DFT results

aqueous equilibrium [Ni(H2O)6]²⁺ + C10H12N2O8⁴⁻ ⇌ [Ni(C10H12N2O8)(H2O)]²⁻ + 5 H2O, ligand, in any protonation state: ethylenediaminetetraacetate
functional: r2SCAN-D4/SMD//B3LYP-D4 with 12 explicit outer waters
remark: the same calculation in ωB97M-V/SMD missed its lab check; the method's mean absolute error on like measurements is 1.9 log units; a species may have a lower form
log10 K_assoc at T = 25 °C: 37.1

the aqueous equilibrium [Ga(H2O)6]³⁺ + CH5N ⇌ [Ga(CH5N)(H2O)5]³⁺ + H2O, ligand, in any protonation state: methylamine
functional: PBE0-D3(BJ)/SMD//B3LYP-D4 with 12 explicit outer waters
remark: the same calculation in ωB97M-V/SMD missed its lab check; the method's mean absolute error on like measurements is 2.2 log units
log10 K_assoc at T = 25 °C: 7.0

the aqueous equilibrium [Ba(H2O)9]²⁺ + C2H4NO2⁻ ⇌ [Ba(C2H4NO2)(H2O)8]⁺ + H2O, ligand, in any protonation state: glycinate
functional: ωB97M-V/SMD//B3LYP-D4 with no outer waters
remark: this method missed its lab check; the method's mean absolute error on like measurements is 8.1 log units
log10 K_assoc at T = 25 °C: 1.8
standard-state reaction Gibbs free energy (25 °C): -10.4 kJ mol⁻¹

the aqueous equilibrium [In(H2O)6]³⁺ + HPO4²⁻ ⇌ [In(HPO4)(H2O)5]⁺ + H2O, ligand, in any protonation state: phosphate
functional: PBE0-D3(BJ)/SMD//B3LYP-D4 with no outer waters
remark: the same calculation in ωB97M-V/SMD missed its lab check; the method's mean absolute error on like measurements is 8.8 log units
log10 K_assoc at T = 25 °C: 22.6